First-principles data

## monoclinic BaAg₆In₆ [C2/m], neutral Ba-on-In antisite defect (site 1 of 3), supercell of 26 atoms
HSE06 hybrid DFT results
density of states within about 0.4 eV of the Fermi level: 0.308 states/eV per atom

## WReS₃Se, 2D slab
r2SCAN meta-GGA results
calculated band gap: 0.0 eV

## tetragonal Ag₃Al₅ [P4/mmm]
PET-OMat-S (machine-learned potential) results
elastic constant C44: 26.01 GPa
Poisson's ratio (Hill average): 0.370
longitudinal speed of sound in a polycrystal: 4.462 km/s
transverse speed of sound in a polycrystal: 2.029 km/s
elastic Debye temperature: 265.7 K

## (101)-oriented tetragonal ordered Ba₂As₀.₅P₀.₅ surface [P4/mmm], 8.8 Å thick film
DFT (PBEsol) results
ionization energy: 1.9 eV

## tetragonal La₂Rh₃AlSi₄ [P4̄m2], neutral Rh vacancy (5-fold site), 30-atom supercell, referenced to the pure elements
PET-MAD-S 1.6 (machine-learned potential) results
formation energy: 1.9 eV

## cubic Nb₃Se [Pm3̄n]
mBEEF results
density of states within about 0.4 eV of the Fermi level: 0.508 states/eV per atom

## orthorhombic ZnSiAsP [I2₁2₁2₁]
HSE06 hybrid DFT results
calculated band gap: 1.9 eV

## monoclinic ZrTaSnSe₆ [Cm], 2D slab, 1-layer-thick film
r²SCAN+D3(BJ) results
formation energy: -0.9 eV/atom

## monoclinic MgCd₂S₂Se [Cm], neutral S vacancy (site 1 of 4), supercell of 36 atoms
HSE06 hybrid DFT results
mean outward shift of the defect site's first shell of neighbours: -0.183 Å
largest shift of a host atom: 0.637 Å

## trigonal Hf₆VSb₂ [P31m], neutral C in an interstitial position, supercell of 27 atoms
DFT (PBEsol) results
density of states within about 0.4 eV of the Fermi level: 0.728 states/eV per atom

## orthorhombic SrMgZn₂F₈ [Cmmm]
PET-MAD-S 1.6 (machine-learned potential) results
remark: without LO-TO splitting
highest zone-center phonon frequency: 511 cm-1

## orthorhombic CaEuFe₄Si₄ [Cmmm]
DFT (PBEsol) results
density of states within about 0.4 eV of the Fermi level: 1.487 states/eV per atom
spin polarisation near the Fermi level: 21.14 %
shear modulus (Hill average): 58.47 GPa
Young's modulus (Hill average): 151.1 GPa
highest zone-centre vibration of the computed cell: 415.1 cm⁻¹
largest spin moment on one atom: 6.560 μB

## cubic Nb₃S [Pm3̄n]
DFT (PBEsol) results
Poisson's ratio (Hill average): 0.307
longitudinal speed of sound in a polycrystal: 5.928 km/s
transverse speed of sound in a polycrystal: 3.131 km/s
elastic Debye temperature: 417.2 K

## tetragonal SrCu₂O₄ [I4₁/a], Pt-on-Cu substitution, substitution level 1/8
DD-RSH-CAM results
calculated gap between filled and empty levels: 1.062 eV
net spin moment of the cell: 1 μB
largest spin moment on one atom: 0.582 μB

## laitakarite (Bi₄Se₃) [R3̄m], W-on-Bi substitution (3-fold site), substitution level 1/16
HSE06 hybrid DFT results
calculated gap between filled and empty levels: 0.000 eV
net spin moment of the cell: 3 μB
largest spin moment on one atom: 2.261 μB

## tetragonal Ti₃Pd₅ [P4/mmm], Cd-on-Ti substitution (next to 10 Pd and 4 Ti), substitution level 1/12
BEEF-vdW results
remark: doubtful: it includes the strain energy of another functional's geometry
substitution energy: 1.2 eV

## ScHfIr2 [P4/mmm], (110) surface, 8.8 Å film
r²SCAN+SOC results
remark: doubtful
density of states within about 0.2 eV of the Fermi level: 0.603 states/eV per atom

## Au2In [Cmc21], (100) surface, 8.8 Å film
DFT (PBEsol) results
remark: doubtful: the cells may differ in a second way, such as a distortion that only some of them made, so their differences needn't come from the stated change
surface energy: 0.7 J/m2

## tetragonal Pd₆AuAg [P4/mmm], neutral Ag-on-Au antisite defect, supercell of 32 atoms
r2SCAN meta-GGA results
mean outward shift of the defect site's first shell of neighbours: -0.002 Å
largest shift of a host atom: 0.003 Å

## (111)-oriented body-centered cubic Na surface, 19.3 Å thick film
EAM (force field) results
surface energy: 0.2 J/m2
measured: Na (bcc, Im-3m): mean surface energy = 0.273 J/m² (polycrystal, ultrasonic measurement)

## Ta3Nb3S8 [Pm]
HSE06 hybrid DFT results
calculated band gap: 0.0 eV

## cubic Sc₃InO [Pm3̄m]
r2SCAN meta-GGA results
lattice constant a: 4.434 Å

## tetragonal Ca₂PtNiN [P4/mmm], neutral Ni vacancy, 30-atom supercell, referenced to the pure elements
r2SCAN meta-GGA results
remark: doubtful
formation energy: 1.6 eV

## orthorhombic CrNi₃Mo₄B₄ [Aem2]
PET-OMat-S (machine-learned potential) results
bulk modulus: 257 GPa

## NaBe4As3 [P4/mmm], neutral H interstitial, 64-atom cell
BEEF-vdW results
net spin moment of the cell: 0.998 μB

## akimotoite (MgSiO₃), Sb-on-Si substitution, substitution level 1/8
r2SCAN meta-GGA results
net spin moment of the cell: 1 μB
largest spin moment on one atom: 0.149 μB

## (001)-oriented orthorhombic TiNb₂Ru₆Al₃ surface [Immm], 6.5 Å thick film
r2SCAN meta-GGA results
calculated band gap: 0.0 eV

## CaLa2ThN4 [I4/mmm], (100) surface, 7.7 Å film
r²SCAN+D4 results
calculated smallest direct gap: 1.486 eV

## (100)-oriented tetragonal SnGe₄C surface [I4̄m2], d_slab = 7.6 Å, hydrogen termination
rMS-RPBEl results
remark: doubtful: it includes the strain energy of another functional's geometry
surface energy relative to the bulk and H2 molecules: -0.220 J/m²

## HfTi3Br10I2 [Cm]
HSE06+D3(BJ) results
remark: doubtful
net magnetic moment: 0.1 μB/atom

## monoclinic Ta₁₁TiAl₃C₉ [Cm], well-separated dopants
DFT (PBEsol) results
remark: doubtful: the reference from which the result counts may be unsound
interaction energy of the pair (negative for attraction): 0.171 eV

## monoclinic Lu₂Ti₂O₇ [C2/m], neutral Ti vacancy, 33-atom supercell, referenced to the pure elements
r2SCAN meta-GGA results
formation energy: 16.7 eV